First-principles data

Q: What does PBEsol give for Zn4TeS2Se [Pm]?
A: The formation energy from the elements is -0.62 eV atom⁻¹.

Q: What does r²SCAN+D3(BJ) give for In3SSe2 [Cm]?
A: The formation energy from the elements is -0.69 eV atom⁻¹.

Q: What does LDA give for wurtzite ZnTe [P63mc] (remark: doubtful: it includes the strain energy of another functional's geometry)?
A: The formation energy from the elements is -0.20 eV atom⁻¹.
In the lab, ZnTe (F-43m) shows a formation enthalpy of -28.1 kcal/mol (298 K).

Task: estimate the PET-OMAD-S+D3(BJ) (machine-learned potential) result for SSeW [R3m].
Answer: formation energy from the elements -0.80 eV atom⁻¹

Q: What does PBE give for Al16Ir7Ti6 [Fm-3m]?
A: The formation energy from the elements is -0.76 eV atom⁻¹.

Q: What does PBE give for GeO12Si4Sn [C222]?
A: The formation energy from the elements is -2.20 eV atom⁻¹.

Task: estimate the PBE result for Co3HfNiSi4Zr [P2] (remark: doubtful: it includes the strain energy of another functional's geometry).
Answer: formation energy from the elements -0.73 eV atom⁻¹

Task: estimate the r²SCAN+rVV10 result for a sheet of PtTe [R-3m] (1 layer).
Answer: formation energy from the elements -0.24 eV atom⁻¹